Simulation summary

Task: estimate the r2SCAN+rVV10 shifted to the HSE06 gap result for the rubidium manganese phosphide RbMnP (P4/nmm, No. 129).
Answer: long-wavelength index of refraction 2.68, electronic dielectric constant 7.19, n(589 nm) 3.29, long-wavelength refractive-index anisotropy 0.250, birefringence at 589 nm 0.583 and optical absorption edge at 1 μm⁻¹ (direct transitions only) 1.98 eV